Calculated properties

ZrAu3 in Pmmn
functional: r2SCAN meta-GGA
signed spin polarisation of the current (majority +, minority −): 0.00 %
lowest plasma frequency ω_p along any direction: 3.61 eV
highest Drude plasma frequency along any direction: 5.27 eV
ρ × λ: 14.2 10⁻¹⁶ Ω m²
product of bulk resistivity and mean free path along the most favourable axis: 9.6 10⁻¹⁶ Ω m²
ρ × λ (worst-case axis): 20.3 10⁻¹⁶ Ω m²

Sc2RuIn in Fm-3m
functional: G0W0@r²SCAN
excited-electron lifetime at 2 eV from one-shot GW: 6.6 fs
inelastic mean free path of electrons at 2 eV from one-shot GW: 1.8 nm
inelastic mean free path of electrons at 5 eV from one-shot GW: 0.5 nm
quasihole lifetime at 2 eV from one-shot GW: 5.7 fs
hot-hole inelastic mean free path λ_h at 2 eV from one-shot GW: 1.0 nm

LiCa2FeN2 in P42/mnm, temperature: 300, mass of: Li, mass: 100.0
functional: Boltzmann equation in the hybrid HSE06, with Li's mass set to 100
remark: without scattering by spins
⟨κ_l⟩ (300 K, BTE, HSE06, one element assigned a different mass): 5.59 W m⁻¹ K⁻¹
largest principal value of the HSE06 BTE lattice thermal conductivity tensor at room temperature after mass substitution on one element: 5.84 W m⁻¹ K⁻¹
lattice thermal conductivity along the least conductive direction at room temperature (BTE, HSE06, atomic mass of one element changed): 5.08 W m⁻¹ K⁻¹
HSE06 BTE anisotropy factor of κ_lat (max/min over directions) at room temperature with the mass of one atomic species changed: 1.15
average κ_L without isotope scattering at room temperature (HSE06 BTE, one element's mass modified): 5.97 W m⁻¹ K⁻¹
lattice thermal conductivity along the a axis at room temperature from the Boltzmann transport equation using HSE06, with the mass of one element altered: 5.84 W m⁻¹ K⁻¹

Ta2WRe in Fm-3m
functional: r2SCAN meta-GGA
V/N: 16.5 Å3/atom

BiNiIO6 in P-31c
functional: HSE06 hybrid DFT
computed VBM–CBM gap: 2.99 eV

SrWN3 in P1
functional: HSE06+D3
magnetic moment: 0.00 μB per atom

TiGeO4 in Cmmm
functional: TASK
computed offset of the lowest direct gap above the band gap from the TASK meta-GGA: 0.00 eV

spinel CoMn2O4
functional: r²SCAN+U
average linear thermal expansion coefficient at room temperature from r2SCAN+U in the full quasi-harmonic approximation: 7.3 ×10⁻⁶ K⁻¹
percentage of the positive CTE contribution offset by negative-Grüneisen modes at room temperature (r2SCAN+U): 1 %
measured: CoMn2O4 (spinel): linear thermal expansion coefficient 7 10⁻⁶/K (mean value)

Ga2AlAs3 in I-4m2
functional: r2SCAN meta-GGA
V/N: 22.8 Å3/atom

Fe4Pd5 in I4/mmm
functional: r2SCAN meta-GGA
enthalpy of formation: -0.09 eV per atom

irarsite (IrAsS) in P213
functional: HSE06, with r²SCAN's spin-orbit correction
computed bandgap of the photodiode absorber: 2.34 eV

NaZn2InTe4 in I-42m
functional: HSE06+D3
computed VBM–CBM gap: 2.07 eV

Co3Be2B in Cmmm
functional: a learned potential, quasi-harmonic to first order, on a structure that the potential relaxed and DFT didn't
α_L (directional avg., 300 K, ML potential): 10.2 ×10⁻⁶ K⁻¹
mean linear thermal expansion coefficient from 300 to 1000 K predicted by a machine-learning potential: 12.1 ×10⁻⁶ K⁻¹
MLIP-predicted mode-averaged Gruneisen parameter at room temperature: 1.71
MLIP-predicted isochoric thermal pressure coefficient at room temperature: 6.68 MPa/K
a-axis CTE at room temperature (MLIP): 13.4 ×10⁻⁶ K⁻¹
MLIP-predicted axial thermal expansion coefficient α_b at room temperature: 8.2 ×10⁻⁶ K⁻¹

Zr2NiP in P21/m, (012) surface, no spin
functional: r2SCAN meta-GGA
E_vac − E_F: 3.69 eV

Hg2CdSe3 in Cc
functional: HSE06 hybrid DFT
computed lowest direct bandgap: 0.34 eV
computed E_g^SOC: 0.22 eV
D_calc: 7.09 g/cm³
energy relative to the most stable decomposition products: 3 meV per atom

Ta3GaC2 in P63/mmc, (20-21) facet
functional: r2SCAN meta-GGA
specific surface energy: 2.33 J m⁻²

KDyS2 in R-3m
functional: r2SCAN meta-GGA
enthalpy of formation: -2.19 eV per atom

NbSe5 in Cmcm
functional: rev-vdW-DF2
magnetic moment: 0.00 μB per atom

RbAg2AsS4 in I-42m, (100) facet
functional: r²SCAN+rVV10
specific surface energy: 0.30 J m⁻²

TlSbO4 in P21/c, temperature: 300
functional: HSE06 hybrid DFT
lattice contribution to the thermal conductivity at room temperature, maximum over all directions (Boltzmann transport, HSE06): 10.08 W m⁻¹ K⁻¹
directionally averaged lattice thermal conductivity κ_L of the isotopically pure crystal at room temperature from the HSE06 phonon BTE: 8.00 W m⁻¹ K⁻¹
τ_4ph⁻¹/τ_tot⁻¹ for heat-carrying phonons at room temperature (HSE06, Boltzmann equation): 7.9 %
mean free path above which phonons carry half of the heat at room temperature (Boltzmann transport, HSE06): 18.2 nm
κ_L along a at room temperature (HSE06, BTE): 6.78 W m⁻¹ K⁻¹
bb component of the lattice thermal conductivity tensor at room temperature (BTE with HSE06 force constants): 7.33 W m⁻¹ K⁻¹

ZnMnCr4S8 in F-43m
functional: r2SCAN meta-GGA
G: 42 GPa
elastic modulus: 109 GPa

Nb5Ge in Cmmm
functional: r2SCAN meta-GGA
V/N: 17.5 Å3/atom

Ca4AsCl5 in C2/m
functional: r²SCANh
magnetic moment: 0.00 μB per atom

ordered Mg0.5Cd0.5Te0.75Se0.25 in P-4m2
functional: Meep, on r²SCAN+rVV10 with the gap of HSE06
metalens zone efficiency at 633 nm: 66.8 %